Formula	Case	Functional	Remark	¹⁷O quadrupole coupling constant (C_Q) [MHz]
amorphous In-Ga-O with In:Ga = 3:1	O atom (bonded to 4 In at 2.14 to 2.37 Å), non-defective cell, melt-quench realization 6	LAK on r²SCAN geometries	such values missed their lab check; a learned potential made the glass	2.02